We ran r2SCAN+rVV10 on tetragonal Mg₂CdZnS₄ (space group I-42m) and found that its atomic volume is 22 A^3/atom.